Within PET-OMat-S (machine-learned potential), ordered Cd0.75Zn0.25S0.75Se0.25 in P3m1 is found to have a shear modulus (Hill average) of 18.84 GPa, a Young's modulus (Hill average) of 50.56 GPa, an elastic constant C11 of 78.15 GPa, an elastic constant C12 of 42.54 GPa, an elastic constant C13 of 36.46 GPa and an elastic constant C33 of 92.91 GPa.
ordered Hf0.25Zr0.25Ti0.5Si in Pm was studied in SevenNet-l3i5 (machine-learned potential), where its shear modulus (Hill average) equals 76.30 GPa and its Young's modulus (Hill average) equals 194.9 GPa.
Within PET-OMat-S (machine-learned potential), CdHg4ZnSe6 in Cm is found to have a shear modulus (Hill average) of 16.17 GPa, a Young's modulus (Hill average) of 43.18 GPa, a Poisson's ratio (Hill average) of 0.335, a longitudinal speed of sound in a polycrystal of 3.084 km/s, a transverse speed of sound in a polycrystal of 1.536 km/s and an elastic Debye temperature of 166.3 K.
Within PET-OMat-S (machine-learned potential), GeSi4C4Sn in P3m1 is found to have a shear modulus (Hill average) of 83.83 GPa, a Young's modulus (Hill average) of 209.9 GPa, an elastic constant C11 of 242.7 GPa, an elastic constant C12 of 61.06 GPa, an elastic constant C13 of 91.43 GPa and an elastic constant C33 of 315.1 GPa.
ordered Sn0.2Si0.3Ge0.5 in I-4m2 was studied in MACE-MPA-0 (machine-learned potential), where its shear modulus (Hill average) equals 28.07 GPa, its Young's modulus (Hill average) equals 73.40 GPa, its elastic constant C11 equals 106.6 GPa, its elastic constant C12 equals 34.69 GPa, its elastic constant C13 equals 50.06 GPa and its elastic constant C33 equals 88.91 GPa.
Th2PO2I in P4mm was studied in r2SCAN, where its shear modulus (Hill average) equals 35.80 GPa, its Young's modulus (Hill average) equals 85.79 GPa, its elastic constant C11 equals 172.6 GPa, its elastic constant C12 equals 14.08 GPa and its elastic constant C13 equals 26.97 GPa.
fcc Pd was studied in PET-OMat-S (machine-learned potential), where its shear modulus (Hill average) equals 36.21 GPa, its Young's modulus (Hill average) equals 101.0 GPa, its elastic constant C11 equals 178.4 GPa, its elastic constant C12 equals 149.6 GPa and its elastic constant C44 equals 65.80 GPa. Experimentally, it has a shear modulus of 44.1 GPa (polycrystal, 293 K), a Young's modulus of 117 GPa (99.5% purity), a C11 of 227 GPa (single crystal), a C12 of 176 GPa (cubic, single crystal) and a C44 of 70.77 GPa (single crystal, 220 K).
Within MACE-MPA-0 (machine-learned potential), Ti2RhCu in P4/mmm is found to have a shear modulus (Hill average) of 25.40 GPa, a Young's modulus (Hill average) of 71.95 GPa, an elastic constant C11 of 151.7 GPa, an elastic constant C12 of 146.4 GPa, an elastic constant C13 of 136.4 GPa and an elastic constant C33 of 152.5 GPa.
Within MACE-MPA-0 (machine-learned potential), Mg2Pb in Fm-3m is found to have a shear modulus (Hill average) of 14.02 GPa, a Young's modulus (Hill average) of 36.80 GPa, an elastic constant C11 of 47.61 GPa, an elastic constant C12 of 25.12 GPa, an elastic constant C44 of 16.26 GPa and a Poisson's ratio (Hill average) of 0.312. Experimentally, Mg2Pb (Fm-3m) has a shear modulus of 28.4 GPa (Voigt average from measured stiffnesses), a Young's modulus of 68.2 GPa, a C11 of 71.7 GPa, a C12 of 22.1 GPa, a C44 of 30.9 GPa and a Poisson's ratio of 0.21.
Within MACE-MPA-0 (machine-learned potential), L12 TaCo3 is found to have a shear modulus (Hill average) of 116.6 GPa, a Young's modulus (Hill average) of 301.1 GPa, an elastic constant C11 of 343.2 GPa, an elastic constant C12 of 189.6 GPa, an elastic constant C44 of 154.2 GPa and a Poisson's ratio (Hill average) of 0.292.
Within PET-OMat-S (machine-learned potential), ordered Ta0.5Nb0.5MoP2 in Pmm2 is found to have a shear modulus (Hill average) of 121.2 GPa, a Young's modulus (Hill average) of 301.3 GPa, a Poisson's ratio (Hill average) of 0.243, a longitudinal speed of sound in a polycrystal of 6.675 km/s, a transverse speed of sound in a polycrystal of 3.890 km/s and an elastic Debye temperature of 517.7 K.
ZnSiBi2 in P4/mmm was studied in MACE-MPA-0 (machine-learned potential), where its shear modulus (Hill average) equals 6.55 GPa, its Young's modulus (Hill average) equals 18.84 GPa, its elastic constant C11 equals 54.25 GPa, its elastic constant C12 equals 47.61 GPa, its elastic constant C13 equals 47.00 GPa and its elastic constant C33 equals 61.90 GPa.